First-principles data

| Formula | Symmetry | Method | Remark | Result | measured |
|---|---|---|---|---|---|
| PdNb4S8 | P63/mmc | r²SCAN | - | average volume per atom 18.5 Å³ per atom | - |
| AcH₂O₆Pu | P1̄, No. 2 | r2SCAN shifted to the HSE06 gap | - | n(589 nm) at 51° from c 1.86; n (λ = 589 nm, E at 32° to a) 2.21; refractive index at 589 nm for light polarized at 46° to b 2.30 | - |
| CrSe₄V | P2/m, No. 10 | r2SCAN+rVV10 | - | electric field gradient (EFG) Vzz at chromium nuclei -3.65 ×10²¹ V/m²; EFG asymmetry parameter η at the Cr site 0.23; modulus of the chromium nuclear quadrupole coupling e²Qq/h 13.2 MHz; highest Cr NQR frequency 6.67 MHz; electric field gradient (EFG) Vzz at vanadium nuclei -3.26 ×10²¹ V/m²; EFG asymmetry parameter η at the V site 0.63 | - |
| PdPt3 | I4/mmm | r²SCAN | - | minimum palladium–platinum bond distance d_min 2.78 Å; nearest-neighbour Pt–Pt distance 2.78 Å | - |
| GaGe₂Pd₈ | C2/m, No. 12 | r²SCAN | - | mean imaginary part of the interband dielectric function from 800 to 2500 nm 33 | - |
| NaCaLaH6 | P3 | r2SCAN+SOC | - | magnitude of the valence-band spin splitting 0.00 meV; spin splitting ΔCB 18 meV | - |
| MgRhOsO6 | P42nm | r²SCAN | - | electron effective mass m* 0.99 m_0 | - |
| Sc6Mg2Co | Amm2 | r²SCAN | - | modulus of the cobalt nuclear quadrupole coupling e²Qq/h 58.8 MHz; highest Co NQR frequency 12.5 MHz | - |
| AcK₃La₂S₆ | C2/m, No. 12 | r2SCAN+rVV10 shifted to the HSE06 gap | - | long-wavelength refractive index 2.11; high-frequency dielectric constant ε∞ 4.47; real refractive index (589 nm) 2.21; long-wavelength Δn 0.109; birefringence at a wavelength of 589 nm 0.133; Vd 16 | - |
| PbSe | Cmcm | r2SCAN shifted to the HSE06 gap+SOC | - | refractive index for 589 nm light polarised parallel to the a-axis 4.79; refractive index nb at 589 nm 4.23; refractive index for 589 nm light polarised parallel to the c-axis 4.86 | PbSe (Fm-3m): refractive index = 4.6 (at 3000 nm), refractive index = 4.59 (at 3000 nm, 298 K, reflection coefficient) |
| Pd₉Si₂ | Pnma, No. 62 | r²SCAN | metallic, and in good metals electrons carry most of the heat | B/G ratio 4.45; longitudinal wave velocity 4.70 km/s; shear wave velocity 1.95 km/s; average elastic wave velocity vm 2.21 km/s; Debye temperature θD 269 K; lower limit of lattice thermal conductivity 0.80 W m-1 K-1 | - |
| Ta₂TiW₃ | P4/mmm, No. 123 | r²SCAN | - | DOS at the Fermi level 1.05 per eV per atom | - |
| AsBaO₅Sc | C2/c, No. 15 | r²SCAN | - | hydrostatic pressure coefficient of the energy gap 16.8 meV/GPa; calculated hydrostatic deformation potential of the gap (dE_g/dlnV) -1.59 eV; calculated aV (lowest direct gap) -1.28 eV; bulk modulus 94.6 GPa | - |
| Al₃C₃Hf₄Y₂ | C2/c, No. 15 | r²SCAN | - | DOS at EF with SOC 0.32 per eV per atom; cohesive energy per atom with spin-orbit coupling (SOC) 6.24 eV atom⁻¹ | - |
| GaIn₆Mg | P4/mmm, No. 123 | r²SCAN | - | avg. Bader charge (Mg) 1.43 e; avg. Bader charge (In) -0.22 e; avg. Bader charge (Ga) -0.10 e | - |
| InMn₂O₄ | I4₁/amd, No. 141 | r2SCAN+U | - | minimum manganese–oxygen bond distance d_min 2.04 Å; minimum indium–oxygen bond distance d_min 2.07 Å | - |